DFT results

* ThCr2Si2-type Rh2BaAs2: r²SCAN electronic contribution to the heat capacity 2.0 J/(mol K)